Calculated properties

## MgBeGe2P4 [I-4]
PET-OMAD-S (machine-learned potential) results
mean atomic volume: 19.5 Å^3/atom

## AgCu₃YMg [R3m]
HSE results
mean atomic volume: 17.1 Å^3/atom